DFT results

9R-BaSiO3 (-1.5% isotropic strain within the (0001) plane) was studied in SCAN, where its hole mass (harmonic mean over directions) equals 2.071 m_e.

Na4Li4HfZrO8 (P-1) was studied in LAK (remark: doubtful), where its hole mass (harmonic mean over directions) equals 1.502 m_e.

Within r2SCAN meta-GGA, InS (Pnnm) (under +1.5% shear between [010] and [001]) is found to have a hole mass (harmonic mean over directions) of 0.555 m_e, an energy relative to the unstrained cell of 0.319 meV/atom and a shear stress of 0.275 GPa.

C6H8N2 (P2_1/c) was studied in r²SCAN+D3(BJ), where its hole mass (harmonic mean over directions) equals 1.719 m_e.

Within DFT-LDA, ordered Li0.5Na0.5AlSe2 (I-42m) (with the lattice vectors of LiAgAl2Se4) (remark: doubtful) is found to have a hole mass (harmonic mean over directions) of 1.240 m_e.

Within DFT (PBEsol), ordered Ga0.75Al0.25N (P3m1) (-1.6% [0001] uniaxial strain) is found to have a hole mass (harmonic mean over directions) of 0.575 m_e, an energy relative to the unstrained cell of 3.143 meV/atom and a uniaxial stress, positive in tension of -5.485 GPa.

Within r²SCAN+D3(BJ), C11H15AgCl2N2O2 (P1) is found to have a hole mass (harmonic mean over directions) of 3.586 m_e.

Within DFT (PBEsol), B-Ta2O5 is found to have a hole mass (harmonic mean over directions) of 3.911 m_e.

C20H16 (P-1) (4.5 GPa) was studied in HLE16 (remark: doubtful), where its hole mass (harmonic mean over directions) equals 2.951 m_e.

C4H8N2O4 (C2/m) (under +2.4% shear between [100] and [010]) was studied in OFR2 (remark: doubtful), where its hole mass (harmonic mean over directions) equals 5.794 m_e.

SrIn2SnO6 (R-3) was studied in DFT-LDA (remark: doubtful), where its hole mass (harmonic mean over directions) equals 2.272 m_e.

Within r2SCAN meta-GGA, SnZrO3 (Amm2) (-0.5% isotropic strain within the (010) plane) is found to have a hole mass (harmonic mean over directions) of 0.563 m_e, an energy relative to the unstrained cell of 0.524 meV/atom and a mean in-plane stress, positive in tension of -0.908 GPa.

Pb3ZnSe4 (P-43m) was studied in mBJ, where its hole mass (harmonic mean over directions) equals 0.618 m_e and its median energy of the optical transitions equals 4.695 eV.

Within DFT (PBEsol), SrCuSeF (P4/nmm) (remark: doubtful) is found to have a hole mass (harmonic mean over directions) of 0.609 m_e.

C6H8B2O4 (P-1) (+1.2% isotropic strain within the (010) plane) was studied in r²SCAN+D4 (remark: doubtful), where its hole mass (harmonic mean over directions) equals 1.732 m_e.

Within r2SCAN meta-GGA, Cs2HfBr5I (I4mm) (-2% biaxial strain in the (110) plane) is found to have a hole mass (harmonic mean over directions) of 0.892 m_e, an energy relative to the unstrained cell of 2.083 meV/atom and a mean in-plane stress, positive in tension of -0.423 GPa.

Within DFT (PBEsol), MgCd2Sn2O5 (Cm) is found to have a hole mass (harmonic mean over directions) of 1.339 m_e.

BaYSe2F (P4/mmm) was studied in DFT-LDA, where its hole mass (harmonic mean over directions) equals 0.409 m_e, its shear modulus (Hill average) equals 35.25 GPa, its Young's modulus (Hill average) equals 89.71 GPa, its elastic constant C11 equals 141.2 GPa and its elastic constant C12 equals 30.27 GPa.

Within r²SCAN+rVV10, HfSn4S7Se3 (P3m1) is found to have a hole mass (harmonic mean over directions) of 0.388 m_e.

Si2H4O2SSe (Pc) (1 GPa) was studied in rVV10, where its hole mass (harmonic mean over directions) equals 4.027 m_e.

Ga2Si2O7 (C2/m) (-2.4% [001] uniaxial strain) was studied in DFT-LDA, where its hole mass (harmonic mean over directions) equals 1.502 m_e.

Within r²SCAN+D3(BJ), ordered In0.125Ga0.875Se0.875S0.125 (P3m1) (4.5 GPa) is found to have a hole mass (harmonic mean over directions) of 0.280 m_e.

C26H18Se2 (P-1) (at 2 GPa) was studied in r2SCAN meta-GGA (remark: doubtful), where its hole mass (harmonic mean over directions) equals 2.905 m_e.

Within r2SCAN meta-GGA, BeTe (F-43m) (-2.4% uniaxial strain along [110]) is found to have a hole mass (harmonic mean over directions) of 0.285 m_e, an energy relative to the unstrained cell of 4.626 meV/atom and a uniaxial stress, positive in tension of -2.785 GPa.

Ga2CS (I-42d) was studied in r2SCAN meta-GGA, where its hole mass (harmonic mean over directions) equals 0.341 m_e, its shear modulus (Hill average) equals 70.88 GPa, its Young's modulus (Hill average) equals 176.3 GPa, its elastic constant C11 equals 179.9 GPa and its elastic constant C12 equals 77.63 GPa.

Within LDA+U+SOC, SrPbO3 (R-3c) (remark: doubtful) is found to have a hole mass (harmonic mean over directions) of 1.021 m_e.

Within DFT-LDA, Ca2NCl (R-3m) (under +1.5% shear between [1-100] and [11-20]) (remark: doubtful) is found to have a hole mass (harmonic mean over directions) of 1.992 m_e.

ordered Mg0.2Hg0.4Zn0.4Se (C222_1) was studied in DFT-LDA, where its hole mass (harmonic mean over directions) equals 0.115 m_e.

Within DFT (PBEsol), W3Se2Te4 (P3m1) (+1.6% [1-100] uniaxial strain) is found to have a hole mass (harmonic mean over directions) of 0.625 m_e.

Within PBEsol+D3(BJ), ilmenite-type CaSnO3 (-3% isotropic strain within the (0001) plane) (remark: doubtful) is found to have a hole mass (harmonic mean over directions) of 2.396 m_e.

Within DFT (PBEsol), ordered Sn0.5Ge2.5N4 (F-43m) is found to have a hole mass (harmonic mean over directions) of 0.950 m_e, a shear modulus (Hill average) of 137.3 GPa, a Young's modulus (Hill average) of 340.9 GPa, an elastic constant C11 of 329.0 GPa and an elastic constant C12 of 164.5 GPa.

Within EV93, LuGaH4F2 (I4/mmm) (remark: doubtful) is found to have a hole mass (harmonic mean over directions) of 0.560 m_e.